{"formula": "thortveitite-type In2Si2O7", "case": "(110) slab", "xc": "band alignment in G0W0 (on r2SCAN's bands)", "electron affinity χ of the lowest-energy surface from G_0W_0 [eV]": 3.70}
{"formula": "rhombohedral Y3AlO6", "sg": "R-3", "case": "(21-34) slab", "xc": "G0W0 from r2SCAN, with the vacuum from r2SCAN", "electron affinity χ of the lowest-energy surface from G_0W_0 [eV]": -0.21, "IP (G0W0, most stable surface) [eV]": 6.78}